Computed values

At the GGA-PBEsol level, Sc3In2YN6 (P2/m) (remark: doubtful) shows a mean electronic relative permittivity of 10.25 and a long-wavelength refractive index (mean over directions) of 3.202.

According to r²SCAN+D3(BJ)-ATM, Si7Ge5P16 (P1, no. 1) (remark: doubtful) has a mean electronic relative permittivity of 12.75 and a long-wavelength refractive index (mean over directions) of 3.570.

At the SOGGA11 level, AlNbO4 (F-43m) shows a mean electronic relative permittivity of 2.256, a long-wavelength refractive index (mean over directions) of 1.502 and a birefringence (extraordinary less ordinary index) of 0.000.

At the r²SCAN level, CsInO2 (R-3m) shows a mean electronic relative permittivity of 4.201, a long-wavelength refractive index (mean over directions) of 2.050 and a birefringence (extraordinary less ordinary index) of -0.094.

At the SG4 level, Sn4O2F2IBr (Cmm2, no. 35) shows a mean electronic relative permittivity of 6.059 and a long-wavelength refractive index (mean over directions) of 2.462.

According to GGA-PBEsol, TlPbRbBr6 (P312, no. 149) has a mean electronic relative permittivity of 3.704 and a long-wavelength refractive index (mean over directions) of 1.925.

According to GGA-PBEsol, Ti2Sr2Ba2Se5S3 (P1, no. 1) has a mean electronic relative permittivity of 6.107 and a long-wavelength refractive index (mean over directions) of 2.471.

According to DFT-LDA, Pb3BaO4 (I4mm, no. 107) has a mean electronic relative permittivity of 5.899, a long-wavelength refractive index (mean over directions) of 2.429 and a birefringence (extraordinary less ordinary index) of -0.173.

According to r²SCAN, Cd5STe4 (I-4, no. 82) (remark: doubtful) has a mean electronic relative permittivity of 7.212 and a long-wavelength refractive index (mean over directions) of 2.686.

According to r²SCAN, InCsBr3 (Imm2, no. 44) has a mean electronic relative permittivity of 2.821 and a long-wavelength refractive index (mean over directions) of 1.680.

According to r²SCAN, CaNaClBr2 (Cmcm, no. 63) has a mean electronic relative permittivity of 2.905 and a long-wavelength refractive index (mean over directions) of 1.704.

At the GGA-PBEsol level, Au2GeSSe2 (Cmc2_1, no. 36) (remark: doubtful) shows a mean electronic relative permittivity of 8.051 and a long-wavelength refractive index (mean over directions) of 2.837.

According to GGA-PBEsol, Pb5SeTe4 (C2/m) (remark: doubtful) has a mean electronic relative permittivity of 28.98 and a long-wavelength refractive index (mean over directions) of 5.383.

According to GGA-PBEsol, Ga3BP4 (R3m, no. 160) (+1% uniaxial strain along [0001]) (remark: doubtful) has a mean electronic relative permittivity of 10.77 and a long-wavelength refractive index (mean over directions) of 3.281.

According to GGA-PBEsol, Cd7MgSSe7 (P3m1, no. 156) (remark: doubtful) has a mean electronic relative permittivity of 7.125, a mean lattice thermal conductivity at 300 K of 4.693 W/(m K), a lattice thermal conductivity across the c axis at 300 K of 5.202 W/(m K), a lattice thermal conductivity along the c axis at 300 K of 3.675 W/(m K), a mean lattice thermal conductivity at 300 K with a single isotope of each element of 4.792 W/(m K) and a long-wavelength refractive index (mean over directions) of 2.669.

At the DFT-LDA level, RbCs3S2 (P-4m2, no. 115) shows a mean electronic relative permittivity of 3.569, a long-wavelength refractive index (mean over directions) of 1.889 and a birefringence (extraordinary less ordinary index) of 0.000.